Calculated properties

At the DFT-PBEsol level, the lanthanum gallium aluminum antimonide LaGaAlSb3 [P3m1, no. 156] (remark: doubtful: the gap is so narrow that the bands may be inverted) shows a mean electron effective mass of 0.05 electron masses. According to DFT-PBE, In3P2Sb [P3m1, no. 156] has a density of 4.950 g/cm³, a mean distance to the nearest neighbour of 2.622 Å, a lattice constant a of 4.364 Å, a lattice constant c of 10.74 Å and a mean distance from the In site to its 4 nearest neighbours of 2.680 Å.